1. HfZrC₂ in R3̄m, rhombohedral, V(Hf)[0], relative to the pure elements, supercell of 28 atoms: DFT (PBEsol) formation enthalpy 9.7 eV
2. copper (Cu), Cuᵢ[0], relative to the pure elements, supercell of 27 atoms: DFT (PBEsol) formation enthalpy 5.0 eV
3. Ge₅SiN₈ in Pm, monoclinic, V(Ge)[0] (site 5 of 5), relative to the pure elements, supercell of 28 atoms: PBE+D3(BJ) (remark: doubtful: it includes the strain energy of another functional's geometry) formation enthalpy 8.9 eV
4. KO₃Br in R3m, rhombohedral, V(K)[0], relative to the pure elements, supercell of 45 atoms: MACE-MPA-0 (machine-learned potential) formation enthalpy 3.6 eV